According to DFT (r2SCAN), Nb on Hf's site next to interstitial F in monoclinic HfO2 [P21/c] (in its lowest form at each charge) (remark: the supercell may bias an open shell's anisotropy; not checked against measurements) has a linear strain dependence of the formation energy under in-plane biaxial tension on (001), defect charge -1, Fermi level pinned at the valence band edge of 29 meV/% and a strain sensitivity of the charged-state formation energy at the VBM, q = -1, uniaxial tensile stress along [100], signed per unit tensile strain of -11 meV/%. According to r2SCAN+rVV10, the MgO(100)-supported Fe_6 cluster (bare support) (minimum-energy surface-parallel geometry) (remark: the flat form isn't level) has a minimum Fe-Fe interatomic distance in the cluster of 2.25 Å, a shortest interatomic distance to O in the surface of 1.98 Å, a net Bader charge of the cluster of -0.24 e, a cluster-projected net spin moment, Hirshfeld scheme of 19.8 μB and a cluster/support interaction energy with the isolated cluster kept at its adsorbed geometry (positive for attraction) of 4.59 eV. According to rev-vdW-DF2, the decomposition of Rh(CH2CHCH2)(CO)2* to Rh(CO)2* + CH2CHCH2* on CH3-covered Al/Rh-terminated RhAl(110) at 5.9 CH3/nm² (in-plane cell area 1.01 nm²) (remark: this method missed its lab check on clean surfaces' barriers; the barrier may be too high, as the path starts above the reactants' lowest state; the layer rearranges into a higher form than its reference, and a lower one may exist; the saddle is mainly another motion than the bond's breaking) has a barrier height from the adsorbed reactant to the transition state of 1.85 eV, a transition-state energy relative to the gas-phase reactant of -0.32 eV and a ΔE_a,app (covered − clean), with gas-phase reference states of 2.11 eV. At the hybrid DFT (HSE06) level, the C_O defect in beta-Ga2O3 (charge -1, spin 1/2, on the O site with 3 Ga at a mean 1.87 Å, about Cs symmetry, nucleus: Ga with 1 C at 1.87 Å and 3 O at 1.87 to 1.91 Å, 1.87 Å from the atom with the most spin, mean of 2 alike) (remark: the isotropic part lacks core polarization) shows a ⁶⁹Ga isotropic hyperfine coupling of -187 MHz and a ⁶⁹Ga anisotropic hyperfine parameter b (A∥ = a + 2b) of 7.15 MHz. According to LAK on r2SCAN geometries, an O atom (bonded to 1 In and 2 Zn; 2.76 Å from the defect) at interstitial H (charge +1; as a hydroxyl; nearest metals Zn at 2.4 Å, Zn at 2.4 Å, Zn at 2.6 Å, Zn at 2.6 Å and In at 2.7 Å) in amorphous In-Zn-O with In:Zn = 1:5 (remark: such values missed their lab check; a learned potential made the glass) has a ¹⁷O quadrupole coupling constant (C_Q) of 2.81 MHz. According to B3LYP-D4/C-PCM with no outer waters, [Ce(C5H7O2)(OH)(H2O)6]²⁺(aq) (tricapped trigonal prismatic, singlet, ligand bound by 2 carbonyl O; ligand, in any protonation state: acetylacetonate) has an O–H distance for the bond involving the most positive hydrogen atom of 0.971 Å, a zero-point energy correction of 699.7 kJ/mol and a co-ordination number of the cerium centre of 9. At the DFT (r2SCAN) level, a Si vacancy with added 4 H near the interface of pseudomorphic Si0.5Ge0.5 on Si(001) (3.4 Å into the Si from interface 1) (remark: one site in one model; not checked against measurements) shows an energy of reaction for passivation, with the atomic chemical potential fixed by H2 molecules and E_F at the centre of the Si0.5Ge0.5 band gap (negative if energy is released) of -2.61 eV. At the HSE06 ΔSCF on r2SCAN geometries level, the nearest metal to an H on metal at an O vacancy holding two H (charge +2) in amorphous mixed oxide of indium, gallium and zinc in the atomic proportions 2:3:1 (remark: not checked against measurements; a learned potential made the glass; some sites include a lasting rearrangement of the glass) shows a 1σ of the Ga 2p CLS (N = 8 sites with Ga as that atom) of 0.27 eV. According to r2SCAN+rVV10 on r2SCAN geometries, one impact of a neutral 50 eV Ar atom on Si0.5Ge0.5(100)-2×1 passivated with one chlorine atom per dimer atom (incident at 75° from the normal, on a line that passes 1.96 Å from Cl 2.0 Å above the top and 1.78 Å from Cl 1.9 Å above the top, slab at 0 K, at the moment of the greatest force on the projectile) (remark: not checked against measurements; one trajectory, not a mean) has a system potential energy measured from that of the unperturbed target and the free projectile of 2.78 eV. According to hybrid DFT (HSE06), Hf on Si's site next to interstitial O in α-quartz SiO2 [P3221] (in its lowest form at each charge) (remark: the supercell may bias an open shell's anisotropy; depends on the cell's size; not checked against measurements) has a (-1/-2) charge transition level above the VBM at -1.5% hydrostatic volume change of 4.274 eV, a (-1/-2) charge transition level above the VBM at +1.5% hydrostatic volume change of 4.173 eV, a CTL (-1/-2) referenced to the valence band edge, -2% in-plane biaxial strain on (001) of 4.486 eV, a CTL (-1/-2) referenced to the valence band edge, +2% in-plane biaxial strain on (001) of 3.924 eV, a (-1/-2) charge transition level above the VBM at -1% strain under uniaxial stress along [100], most favorable defect orientation of 4.315 eV and a (-1/-2) charge transition level above the VBM at +1% strain under uniaxial stress along [100], most favorable defect orientation of 4.147 eV. At the RPBE//rev-vdW-DF2 level, HCOOH* → CHOH* + O* on EtCp-precovered Ru(10-15) (1.8 EtCp/nm²) (in-plane cell area 1.69 nm²) shows a reverse activation energy relative to the separately adsorbed products of 1.70 eV. According to rev-vdW-DF2, Ru(CH3C(CH)C(CH2)CH3) adsorbed on Al/Ru-terminated RuAl(110) (remark: some starts fell apart, so it may be short-lived) has a net charge of the adsorbed species by Bader analysis of -1.08 e, an adsorbate-induced work function change, one adsorbate per 1.01 nm² of -0.68 eV and a harmonic ν_max of the adsorbate of 3035 cm⁻¹. At the DFT (r2SCAN) level, ScN [Fm-3m, no. 225] (sheared along [110] on (001), cell otherwise free to relax) (remark: past the first instability in r2SCAN) shows an effective elastic constant of the slowest sound wave at shear strain γ = 21% of 31.8 GPa. According to r2SCAN ΔSCF on r2SCAN+rVV10 geometries, a surface Ga atom (bonded to 3 N, and to C of the adsorbate; 0.1 Å above the adsorbate-free surface's top heavy atom) beside intact adsorbed AlEt3 on bare GaN(10-10) (coverage 1.01 per nm²) (remark: its lab check passed, but had no case like this; its calibration, in a metal, may not carry over; at best metastable, as a reacted form is lower) has a Ga 2p3/2 BE (vs. E_vac of the adsorbate-free surface, one-point calibration to experiment) of 1121.73 eV. According to r2SCAN on HSE06 geometries, a Zr_Al-Hf_Al pair in AlN (charge -1, spin 1/2, about Cs symmetry, nucleus: Zr with 5 N at 2.11 to 2.67 Å, part of the defect and with the most spin) (remark: not checked against measurements; the sign means little, as η is near 1) has a C_Q(⁹¹Zr) of 25.3 MHz. According to HSE06-D3(BJ)//r2SCAN+rVV10, the etch step SF4(g) → F (on 1 Ti) + SF3 (on 1 O), with the surface's Ti-O parted (SF4 breaking its S-F bond) on bare anatase TiO2(001) surface (surface area of 1.28 nm² per cell) (remark: not checked against measurements; the surface is metastable, as it has a lower form) has a ΔE from the separated reactants to the product of -2.51 eV. At the PBE0-D3(BJ)/SMD//B3LYP-D4 level, the aqueous cleavage of the Si-C bond of SiF3-CH2CH2SiH3 (a cluster model of SiC or SiCO) by F⁻ (3 further explicit waters, etchant at 1 mol/L, an alternative to the lowest path found, associative path) (remark: this method missed its lab check) shows a ΔG‡ at 25 °C (maximum rise in G from the reactants or any prior minimum) of 133.5 kJ/mol. At the r2SCAN on r2SCAN+rVV10 geometries level, a C atom (bonded to 3 H and C; one of 3 alike) of intact adsorbed GaEt3 on bare Ge(100), with buckled dimers (p(2×2)) (coverage 0.78 per nm²) (remark: at best metastable, as a reacted form is lower) shows a net Bader charge of the carbon atom in the ground state of -0.01 e, a final-state Bader charge of C, including the core-hole charge of -1.10 e, an increase in the adsorbate's Bader electron population with the core hole (an overestimate of the charge transfer) of 0.16 and a max–min spread in initial-state C 1s chemical shifts among like atoms of 0.34 eV. At the r2SCAN with a full core hole level, an O atom (neighbours Zn at 1.97 Å (which has 4 O), In at 2.20 Å (5 O), In at 2.27 Å (7 O), In at 2.37 Å (6 O); 2.76 Å from the defect) at an O vacancy (charge +2; the missing O was bonded to 3 In; nearest metals In at 2.1 Å, In at 2.6 Å, In at 3.4 Å, In at 3.5 Å and In at 3.5 Å) in amorphous In-Zn oxide (In:Zn = 2:1) (1 eV broadening, energy scale calibrated to ZnO's measured peak) (remark: such values missed their lab check; a learned potential made the glass) shows a photon energy at which the O K-edge absorption cross section first reaches 0.25 Mb of 531.38 eV, an O K-edge XAS centroid (528–548 eV) of 537.93 eV, a position of the 1st of 2 absorption peaks at the O K edge of 533.3 eV and an energy of the 2nd of 2 maxima in the oxygen K-edge X-ray absorption spectrum of 537.4 eV. At the harmonic transition-state theory on rev-vdW-DF2 level, the reaction Ni(iPr-amd)2* → Ni(CH3CH(CH3)NC(CH3)NC(CH3)CH3)(iPr-amd)* + H* on Al/Ni-terminated NiAl(110) precovered with 12.2 Al per nm² (1.64 nm² cell, iPr-amd: N,N'-diisopropylacetamidinate) (remark: this method missed its lab check on clean surfaces' barriers; the surface itself rearranges; may be too fast, as any rise to the separated fragments isn't counted) shows a base-10 logarithm of the forward reaction rate constant in s⁻¹ at 200 °C of 5.7, a base-10 logarithm of the forward reaction rate constant in s⁻¹ at 300 °C of 7.0, a base-10 logarithm of the forward reaction rate constant in s⁻¹ at 400 °C of 8.0 and a reactive sticking coefficient at 300 °C (log10) of 0.0. At the optB86b-vdW on r2SCAN geometries level, the Bi_V defect in VN [P-6m2, no. 187] (element-rich limits at μ_i = μ_i(pure element) or where a vacancy formation energy reaches zero, other compounds neglected) (remark: not checked against measurements) shows a solution energy of Bi under V-rich conditions, relative to bulk Bi of 9.45 eV and a solution energy of Bi under N-rich conditions, relative to bulk Bi of 6.72 eV. According to DFT (r2SCAN), substitutional Ge on the P site at the P-core 90° Shockley partial in InP [F-43m, no. 216] (Burgers vector 1/6⟨112⟩, line along ⟨110⟩, glide plane (111), core structure: glide set, with the double-period reconstruction, one defect per 16.7 Å of line) (remark: this method missed its lab check in Si; includes the potential of a charged line, which depends on the cell) has a segregation energy to the dislocation with E_F at VBM + 0.49 eV, sign chosen so that positive means attraction of 1.01 eV and a segregation energy to the dislocation with E_F at VBM + 1.03 eV, sign chosen so that positive means attraction of 1.01 eV. According to DFT (r2SCAN), Re on Si's site in 4H-SiC [P63mc] (4H polytype, hexagonal (h) Si site, charge +1, 2 unpaired electrons) has a Re–C interatomic distance (4 closest C neighbours) of 1.99 Å and a force constant k of the Re–C stretch (4 nearest C atoms) of 15.1 eV/Å². According to DFT (r2SCAN), an O atom (bonded to 3 Ga; 2.42 Å from the defect) (the higher in shift of 2 such) at an O vacancy with two H 4.2 and 7.2 Å away (charge +2; as one H on metal and a hydroxyl; the missing O was bonded to 3 Ga; the metals nearest to the vacant site are Ga at 1.9 Å, Ga at 2.2 Å, Ga at 2.3 Å, Ga at 3.0 Å and Ga at 3.0 Å) in amorphous In-Ga-O with In:Ga = 1:5 (remark: not checked against measurements; a learned potential made the glass; without the cell's charged background, about 0.2 eV higher per unit of positive charge; with the core hole its sign may differ) has an initial-state O 1s core-level binding energy shift relative to the O average in the defect-free film of 0.52 eV and an initial-state O 1s core-level shift (CLS) from the same atom's binding energy in the pristine structure of -0.24 eV.